First-principles data

Rb4Mg3F10 (rubidium magnesium fluoride) [I4/mmm]
functional: r²SCAN
volume: 14.5 Å³ per atom

TbAl3 intermetallic [R-3m]
functional: r²SCAN
electrons per atom (filled shells, Tb 5d): 2.6
band centre from the Fermi level (filled shells, Tb 5d): -2.27 eV
electrons per atom (filled shells, Al 3p): 2.0
band centre from the Fermi level (filled shells, Al 3p): -3.17 eV

C7H18Br2N4OPdS [P-1]
functional: r2SCAN+rVV10
electrons per atom (filled shells, N 2p): 3.3
band centre from the valence band top (filled shells, N 2p): -5.81 eV
electrons per atom (filled shells, H 1s): 0.6
band centre from the valence band top (filled shells, H 1s): -5.76 eV
electrons per atom (filled shells, Pd 4d): 8.8
band centre from the valence band top (filled shells, Pd 4d): -2.02 eV

SrSbO3 [P21/c]
functional: r²SCAN
hole mass (along b): 0.69 m_e
hole mass (along a): 0.86 m_e
hole mass (normal to the ab plane): 2.5 m_e

Sc2NbAlB8 (scandium niobium aluminum boride) [P6/mmm]
functional: r²SCAN
elastic constant (C11): 592 GPa
elastic constant (C12): 50.3 GPa
elastic constant (C13): 66.3 GPa
elastic constant (C33): 436 GPa
elastic constant (C44): 83.7 GPa

Cs2ReOCl5 [I4mm]
functional: HSE
calculated band gap: 2.15 eV

TbYO2Te [P21/m]
functional: r2SCAN shifted to the HSE06 gap
remark: 4f levels left out
onset of direct absorption at 1 per μm: 3.44 eV
calculated onset above band gap: 0.78 eV
onset of direct absorption at 10 per μm: 4.00 eV
direct absorption at 589 nm: 0.00 per μm
efficiency of an ideal solar cell 0.5 μm thick by direct absorption: 1.4 %

Sr(NH3)2Br2 [C2/m]
functional: r2SCAN+rVV10
field gradient Vzz (Sr): -7.90 ×10²¹ V/m²
field gradient's asymmetry (Sr): 0.32
quadrupole coupling size (Sr): 58.3 MHz
highest NQR line (Sr): 9.63 MHz
field gradient Vzz (N): -7.16 ×10²¹ V/m²
field gradient's asymmetry (N): 0.03

Sr2NBr [R-3m]
functional: r²SCAN
shear modulus: 30.7 GPa
Young's modulus: 76.6 GPa
Poisson ratio: 0.25
density: 4.55 g/cm³
hydrostatic bulk modulus: 50.1 GPa
universal anisotropy index: 0.22

Ba2AlGe3 [Fmmm]
functional: r²SCAN
interband ε2 (3 eV): 10
interband ε2 (5 eV): 6.6

Cs5As2At [I4/mcm]
functional: r2SCAN+rVV10
formation energy: -0.80 eV per atom

VCr intermetallic [Imma]
functional: r2SCAN + SOC
orbital moments (spins along a, V): -0.012 μB
orbital moments (spins along a, Cr): -0.010 μB
orbital moments (spins along c, V): -0.012 μB
orbital moments (spins along c, Cr): -0.009 μB